First-principles data

isolated neutral Na–Sr diatomic system, lowest state found, referenced to the free atoms; scalar-relativistic r2SCAN (remark: not checked against measurements); interaction energy ΔE_int at 1.8 Å: 6.136 eV; interaction energy ΔE_int at 2 Å: 3.671 eV; interaction energy ΔE_int at 2.2 Å: 2.345 eV; interaction energy ΔE_int at 2.4 Å: 1.556 eV; interaction energy ΔE_int at 2.6 Å: 0.985 eV; interaction energy ΔE_int at 2.8 Å: 0.483 eV
the reaction SiHI3* → SiHI2* + I* on Si-terminated NbSi2(10-12); optB88-vdW//rev-vdW-DF2 (remark: the same calculation in rev-vdW-DF2 missed its lab check; the barrier may be too low, as DFT didn't follow the whole path); transition-state energy relative to the gas-phase reactant: -1.51 eV
Cu(111) (clean surface), tetrakis(dimethylamido)hafnium adsorbed on a full inhibitor layer of diethyl sulfide (bound by Et2S → C4H9S* + ½ H2; 2.7 per nm²), less one molecule per cell,, slab cell with a surface area of 1.48 nm²; r2SCAN+rVV10; shortest distance from the molecule's H to the surface's Cu: 2.39 angstrom; h(Hf) of the precursor above the uppermost heavy atom of the unperturbed layer: 1.8 angstrom; total Bader charge of the adsorbed molecule: -0.01 e
H interstitial close to the Si(001)/HfO2 interface, 0.9 Å into the Si from interface 1, the upper (001) face of Si against HfO2, bonded to 1 O at charge +1, bonded to 1 Si at charge -1; TASK (remark: one site in one model; shallow levels aren't counted; its depth differs with its charge); ground-state charge state in the p-type limit (EF at the Si VBM): 1 e; stable charge state at the Si CBM: -1 e
gas-phase reaction Al(CH3CH(CH2)CH3)2(hfac) → Al(CH3CH(CH2)CH3)(hfac)(CH3) + CH3CHCH2, hfac: hexafluoroacetylacetonate; ωB97M(2)//PBE0-D3(BJ) (remark: not checked against measurements); reaction enthalpy at 298 K: 81.0 kJ/mol
Ce-doped antipolar orthorhombic Pbca HfO2 with 6.25% of the cation sites occupied by Ce, on a (001) polar-phase template at +2% epitaxial strain, in its own energetically favored orientation, one Hf30Ce2O64 quasirandom configuration; HSE06 on r2SCAN+rVV10 geometries (remark: not checked against measurements); calculated Eg (counting any defect levels): 4.04 eV
hexagonal Ru (space group P6_3/mmc), P–vacancy complex, P neighboring 12 Ru, incl. vacancy formation, μ_P from PH3 with H2 as product; r2SCAN+rVV10 on rescaled r2SCAN geometries (remark: not checked against measurements); energy of solution ΔE_sol (ZPE not included): 0.17 eV; solution energy including r2SCAN zero-point energy: -0.05 eV
the gas-phase dissociative ionization e⁻ + PH2(SiH3) → PH(SiH3)⁺ (rearranged) + H + 2 e⁻; r2SCAN-D4//ωB97X-D3(BJ) (remark: not checked against measurements); thermochemical threshold Eth(0 K): 11.14 eV
amorphous SiO2 with 4.1 F per nm², reaction MoCl5 → MoCl4* + Cl* (opening one of the surface's Si-O bonds), 1.45 nm² cell; r2SCAN+rVV10 (remark: one patch of a glass that a learned potential made; the slab has a lower form); dTS(Mo–O) of the bond formed in the reaction: 1.90 angstrom; dTS(Cl–Si) of the bond formed in the reaction: 2.10 angstrom; dTS(Mo–Cl) of the bond cleaved in the reaction: 2.67 angstrom; dTS(O–Si) of the bond cleaved in the reaction: 2.69 angstrom; lower bound on the magnitude of the imaginary vibrational frequency at the transition state: 19 1/cm
gas-phase dissociation InMe2(iBu)⁺ → InMe(iBu)⁺ + CH3; ωB97M-V//ωB97X-D3(BJ) (remark: not checked against measurements); energy of dissociation at 0 K: 0.72 eV
gaseous BaI, name: barium monoiodide; binary-encounter-Bethe (BEB) theory on Hartree-Fock orbitals with an ωB97M-V threshold (remark: not checked against measurements; too low, as an outer core shell is left out); maximum total EI cross section: 13.1 Å²; electron energy at the peak of the ionisation cross section: 36 eV
polar orthorhombic (Pca21) HfO2, (001) film at +1% biaxial strain, uniform polarization reversal with oxygen crossing the cation planes, through Pbcm; HSE06 on r2SCAN+rVV10 geometries; calculated Eg (at the transition state): 5.97 eV
gas-phase oxidative addition Mo(CH2CHCH2)Cp(CO) + HCl → MoH(CH2CHCH2)CpCl(CO); r2SCAN-D4//ωB97X-D3(BJ) (remark: the same calculation in ωB97M-V missed its lab check on activation energies; part of the path wasn't followed, so the barrier may be higher); ΔH‡ (298 K, singlet path, vs. separated reactants): -52.2 kJ/mol
β-Si3N4 (space group P6_3/m), Ge(N), charge +2, spin 1/2, on the N site with 3 Si at a mean 1.73 Å, about C1 symmetry, nucleus: Ge with 1 N at 2.07 Å and 3 Si at 2.23 to 2.35 Å, part of the defect and with the most spin; HSE06 (remark: this charge is never the stable one; the isotropic part lacks core polarization); ⁷³Ge isotropic HF parameter a: 28.3 MHz; ⁷³Ge dipolar hyperfine constant T (A∥ = a_iso + 2T): -27.1 MHz
W(110) (clean surface), reaction MoCl5 → MoCl4* + Cl* at a full inhibitor layer of 1,2,4-triazole (bound by triazole → C2H3N3*; 2.7 per nm²), less one molecule per cell,, A = 1.48 nm², P = 10 Pa; transition-state theory on rev-vdW-DF2//r2SCAN+rVV10 (remark: not checked against measurements; with estimated vibrations); Arrhenius activation energy at 400 °C, relative to the adsorbed state: 0.25 eV; log10 of the rate constant from the adsorbed state in s⁻¹ at 400 °C: 11.4; log10 kr (reverse reaction, kr in s⁻¹) at 400 °C: 11.9; log10 of the forward turnover frequency in s⁻¹ at 400 °C, neglecting the reverse reaction: 4.1
isolated neutral H–Te diatomic system, lowest state found, referenced to the free atoms; scalar-relativistic r2SCAN (remark: not checked against measurements); interaction energy ΔE_int at 0.6 Å: 73.25 eV; interaction energy ΔE_int at 0.7 Å: 44.83 eV; interaction energy ΔE_int at 0.8 Å: 27.26 eV; interaction energy ΔE_int at 0.9 Å: 15.93 eV; interaction energy ΔE_int at 1 Å: 8.578 eV; interaction energy ΔE_int at 1.1 Å: 3.835 eV
the aqueous cleavage of the Si-C bond of Si(OH)3-CH2SiH3 (a cluster model of SiC or SiCO) by acid hydrolysis with H3O⁺, 2 further explicit waters, etchant at 1 mol/L, dissociative path; DLPNO-CCSD(T)/CBS//B3LYP-D4 plus ωB97M-V/SMD solvation (remark: this method missed its lab check; no saddle was found, so a constrained structure stands in for it; probably too high, as the hydronium must stay beside the bond); Gibbs energy of the second transition state relative to the separated reactants (Si-C breaks, 25 °C): 139.1 kJ/mol
F-terminated bixbyite In2O3(111) (3.4 F nm⁻²), reaction In(NMe2)* + 2 F* → In vacancy + InF2(NMe2)(g) at a top In atom (originally bonded to 3 O and 3 F), A = 1.78 nm² per surface cell; r2SCAN+rVV10 (remark: not checked against measurements); desorption energy of the etching product: 6.23 eV
cubic Rh (space group Fm-3m), cleavage along a (111) plane doped with As at Rh sites, As areal density 4.0 nm⁻², i.e. 1 per 4 in-plane primitive cells, uncharged cell, interlayer spacing 2.19 Å at the cut; r2SCAN; cohesive stress at a rigid separation of 0.25 Å: 24.4 GPa; cohesive stress at a rigid separation of 0.45 Å: 28.4 GPa; cohesive stress at a rigid separation of 0.65 Å: 26.6 GPa; cohesive stress at a rigid separation of 0.9 Å: 21.7 GPa; cohesive stress at a rigid separation of 1.4 Å: 12.3 GPa; cohesive stress at a rigid separation of 2.2 Å: 4.07 GPa
reaction of H3PO4 with Si(OSiH3)(OH)F–OSiH3 (model compound for SiO2) that cleaves the Si–O linkage in aqueous solution, associative pathway, 3 additional explicit waters, etchant concentration 1 mol/L; ωB97M-V/SMD//B3LYP-D4 (remark: this method missed its lab check); electronic energy of the post-reaction complex with respect to the separated reactants: -36.7 kJ/mol
aqueous-phase reaction of H2SO4 with Si(OH)(OSiH3)3 to form Si(OH)(OSiH3)2(OS(O)2(OH)) and SiH3(OH), undissociated species, c = 1 mol/L, pure H2O as implicit solvent only; ωB97M-V/C-PCM//B3LYP-D4 (remark: checked against only a few measurements); G(products) − G(reactants) at 25 °C: 21.4 kJ/mol
fluorinated β-Ga2O3(010) with 11.6×10¹⁴ F/cm², ligand transfer F* + NbCl5 → Cl* + NbFCl4, which hands Cl to a top Ga atom (originally bonded to 3 F and 2 O), A = 1.37 nm² per surface cell; transition-state theory on r2SCAN+rVV10 (remark: this method missed its lab check on barriers; a higher saddle may lie on the way; a lower path may exist; the products lie above the transition state; the surface is metastable, as it has a lower form); base-10 logarithm of the forward rate constant in s⁻¹ at 150 °C, with the adsorbed state as the initial state: 6.4; base-10 logarithm of the forward rate constant in s⁻¹ at 250 °C, with the adsorbed state as the initial state: 7.5; base-10 logarithm of the forward rate constant in s⁻¹ at 350 °C, with the adsorbed state as the initial state: 8.2
gas-phase insertion reaction of SiH2 with Ti(CH3)Cl3 giving Ti(SiH2CH3)Cl3; ωB97X-D3(BJ); r(Ti–C) of the reacting bond in the first reactant: 2.01 angstrom; MBO(Ti–C) for the reacting bond in the first reactant: 1.20; atomic charge of Ti in the first reactant from Hirshfeld population analysis: 0.45 e
reaction [In(H2O)6]³⁺ + C7H5N2⁻ ⇌ [In(C7H6N2)(OH)(H2O)4]²⁺ + H2O in aqueous solution, ligand, in any protonation state: benzimidazole; r2SCAN-D4/SMD//B3LYP-D4 with no outer waters (remark: the same calculation in ωB97M-V/SMD missed its lab check; the method's mean absolute error on like measurements is 8.8 log units); log stability constant (log₁₀ K) at 25 °C: 20.6
gas-phase reaction Rh(Me-amd)(cod) + NH3 → Rh(NH2)(cod) + HMe-amd, Me-amd: N,N'-dimethylacetamidinato, cod: 1,5-cyclooctadiene; ωB97M(2)//PBE0-D3(BJ) (remark: not checked against measurements; the saddle lies below the separated products; the reactants first form a complex; the barrier from the reactants' complex may be much higher); HTS − ΣH(separated reactants) at 298 K, one step: 1.3 kJ/mol
amorphous In-Ga-Zn-O (In:Ga:Zn = 1:3:2), In atom (neighbours O at 2.08, 2.11, 2.11, 2.14, 2.26 and 2.27 Å; nearest metal Ga at 3.08 Å; 5.13 Å from the defect) at an O vacancy holding one H (charge 0; as H on metal; the missing O was bonded to 1 In, 1 Ga and 1 Zn; nearest metals Zn at 1.8 Å, Ga at 1.8 Å, In at 2.5 Å, Ga at 3.1 Å and Zn at 3.2 Å); LAK on r2SCAN geometries (remark: not checked against measurements; a learned potential made the glass; the isotropic part lacks core polarization; this form is never the stable one in HSE06); ¹¹⁵In Fermi contact hyperfine coupling: 66.6 MHz; ¹¹⁵In A-tensor principal value (smallest by absolute value): 63.2 MHz; principal value of A(¹¹⁵In) with the second-largest magnitude: 63.6 MHz; strongest principal hyperfine coupling to the indium-115 nucleus: 73.1 MHz
C on Si's site near the interface of nitrided SiO2 on 4H-SiC(11-20), 2.3 Å into the 4H-SiC from interface 2, at a site bonded to 3 C + 1 N; HSE06 (remark: one site in one model; one charge is only metastable; this method missed its lab check); +1/0 CTL referenced to the 4H-SiC VBM: -0.34 eV; +1/0 transition level below the CBM of 4H-SiC: 3.48 eV; ε(+1/0) − E_VBM, a-SiO2: 2.25 eV; (+1/0) charge transition level below the CBM of amorphous SiO2: 5.22 eV; 0/-1 CTL referenced to the 4H-SiC VBM: 3.29 eV; 0/-1 transition level below the CBM of 4H-SiC: -0.15 eV
gas-phase ion-pair formation e⁻ + tmeda → CH3NCH2CH2N(CH3)2⁺ (rearranged) + CH3⁻ + e⁻, parent molecule: tetramethylethylenediamine; CCSD(T)//ωB97X-D3(BJ) (remark: not checked against measurements); thermochemical threshold Eth(0 K): 8.00 eV
Si(111) with one H on each top Si atom, etch step (*Si)SiH3 + H2O(g) → *SiH + SiH3(OH)(g) (H2O breaking the last Si-Si back bond), A = 1.15 nm² per surface cell; r2SCAN+rVV10; new Si–H bond length in the product: 1.50 angstrom
hydroxylated monoclinic ZrO2(-111), with 4.5 bridging OH per nm², inhibitor layer of pyridine (bound by pyridine → pyridine*), 1.33 nm² cell; rev-vdW-DF2//r2SCAN+rVV10 (remark: r2SCAN+rVV10 missed its lab check on layers' densities and losses; this layer may not form); full-layer coverage, until sites run out or further molecules gain over 0.5 eV less than the first: 3.8 molecules per nm²
PdAl (space group P213), r2SCAN structure; PBEsol; vF (Fermi-surface average): 6.29 ×10⁵ m/s
HfSiO4 (space group I41/amd), vacancy of O next to interstitial H, in its lowest form at each charge; r2SCAN (remark: the supercell may bias an open shell's anisotropy; not checked against measurements); lowest eigenvalue of the elastic dipole tensor in charge state -2, with the Fermi level at the VBM (positive for lattice expansion): -3.0 eV; intermediate principal value of the elastic dipole tensor (positive = expansive) for charge state -2, Fermi level at the VBM: 3.8 eV; most positive principal value of the elastic dipole tensor for charge state -2, Fermi level pinned at the VBM (positive for an expansive defect): 10.3 eV